r2SCAN predicts that Sc2FeGe2 (space group C2/m, #12) has a compression modulus of 102 GPa.

r2SCAN gives Sc9In3N2 (space group P-3m1) a compression modulus of 91 GPa.